amorphous InGaZnO4 quenched at 270 K/ps, Ga atom (bonded to 4 O; 3.88 Å from the defect) at an O vacancy (charge +2; the missing O was bonded to 1 In and 2 Zn; nearest metals Zn at 1.9 Å, Zn at 2.3 Å, In at 2.4 Å, Zn at 3.3 Å and In at 3.3 Å) by r2SCAN (remark: not checked against measurements; a learned potential made the glass; without the cell's charged background, about 0.2 eV higher per unit of positive charge; with the core hole its sign may differ) => initial-state chemical shift of the Ga 1s binding energy from its mean in the defect-free film 0.20 eV, change in the atom's initial-state Ga 1s binding energy on introducing the defect -0.03 eV